Simulation summary

revTPSS gives C2 S2 Ti3 Zr1 in P3m1 a formation energy per atom of -1.40 eV/atom.
AM05 gives Ag4 P2 Sr1 in R-3m a formation energy per atom of -0.29 eV/atom.
DFT-r2SCAN predicts that Au1 Ba1 Sn1 in P-6m2 (remark: doubtful: it relaxed to a cell whose proportions differ from the given one's by over 8%) has a formation energy per atom of -0.79 eV/atom.
SCAN+rVV10 predicts that Ba1 F6 Sn1 in Cmme has a formation energy per atom of -3.32 eV/atom.
RPA@r²SCAN predicts that WVSi2 in P4mm has a formation energy per atom of -0.27 eV/atom.
PET-OMAD-S (machine-learned potential) predicts that Ag1 Au1 Cd2 in Fm-3m has a formation energy per atom of -0.14 eV/atom.
PET-MAD-S 1.6 (machine-learned potential) gives Ge1 Pb1 S4 in I-4 a formation energy per atom of -0.26 eV/atom.
DFT-r2SCAN predicts that Al5P2As2Sb in R3m has a formation energy per atom of -0.56 eV/atom.
DFT-r2SCAN gives Cd3 Hg1 S3 Te1 in P3m1 a formation energy per atom of -0.58 eV/atom.
AM05 predicts that Ge2 Sn1 Te6 in C2/c has a formation energy per atom of 0.01 eV/atom.
RPA@r²SCAN predicts that Pb1 S2 Sn1 in P21/m has a formation energy per atom of -0.64 eV/atom.
DFT-r2SCAN gives As2 I1 La1 O4 in P4/mmm a formation energy per atom of -1.66 eV/atom.
DFT-PBEsol gives Au2 Pt1 Zn1 in P4/mmm a formation energy per atom of -0.25 eV/atom.
DFT (LDA) gives Ta2Ru2VN5 in P-6m2 (remark: doubtful: it includes the strain energy of another functional's geometry) a formation energy per atom of -0.66 eV/atom.
PET-OMat-S (machine-learned potential) predicts that Cd2 Pb2 S3 Te1 in R3m has a formation energy per atom of -0.45 eV/atom.
r²SCAN+SOC gives Ga1 Ge3 In2 La3 Y3 in C2 a formation energy per atom of -0.80 eV/atom.
DFT-PBEsol gives Ga2Al3 in R-3m a formation energy per atom of 0.02 eV/atom.
rMS-RPBEl gives In3 Ti1 in I4/mmm a formation energy per atom of -0.11 eV/atom.
DFT-HSE06 gives Ba1 Ga2 Te4 in Cccm a formation energy per atom of -0.95 eV/atom.
RPA@r²SCAN predicts that La1 N1 in P63/mmc has a formation energy per atom of -1.03 eV/atom. Experimentally, La1 N1 (Fm-3m) has a formation enthalpy of -301.5 kJ/mol (298 K).
PET-OMat-S (machine-learned potential) predicts that Cs1 Pt2 Se3 in R-3m has a formation energy per atom of -0.68 eV/atom.
DFT-HSE06 predicts that Au7 Fe1 in Fm-3m (remark: not the ground state) has a formation energy per atom of 0.08 eV/atom.
MS1 predicts that Al2 Cu1 Nb1 in P4/mmm has a formation energy per atom of -0.39 eV/atom.
rVV10 gives Rh5 Zn1 in P4/mmm a formation energy per atom of -0.08 eV/atom.